Simulation summary

Formula	System	Theory	Remark	Ga 2p BE shift vs. mean Ga BE of the defect-free film [eV]
amorphous GaZnO_x (Ga/Zn = 5/1)	Ga atom (with a share of the trapped electrons; neighbours O at 1.97, 1.97, 2.04 and 2.08 Å; nearest metal Ga at 2.44 Å; 2.24 Å from the defect) at interstitial H (charge -1; as a hydroxyl; nearest metals Ga at 2.2 Å, Zn at 2.5 Å, Ga at 2.5 Å, Ga at 2.7 Å and Ga at 3.1 Å)	r²SCAN ΔSCF	not checked against measurements; a learned potential made the glass; metals trap two of the electrons; includes a lasting rearrangement of the glass; without the cell's charged background, about 0.2 eV higher per unit of positive charge	-0.51
Ga2O3 (amorphous)	Ga atom (with a share of the trapped electrons; neighbours O at 1.91, 2.01, 2.01, 2.09 and 2.13 Å; nearest metal Ga at 2.73 Å; 1.72 Å from the defect) at an O vacancy (charge 0; the missing O was bonded to 4 Ga; nearest metals Ga at 1.2 Å, Ga at 1.7 Å, Ga at 2.2 Å, Ga at 2.5 Å and Ga at 3.5 Å)	HSE06 ΔSCF on r²SCAN geometries	not checked against measurements; a learned potential made the glass	-0.57